Calculated properties

Na2TiTeO6 (R3), V_Te⁰ defect, 40-atom cell
functional: r²SCAN
cell spin magnetic moment: 6 μB
maximum atom-resolved spin moment: 0.896 μB

magnesium aluminum oxide (MgAl2O4) (I41/amd), Cr_Al defect, 1 in 8
functional: N12
substitution energy: 2.9 eV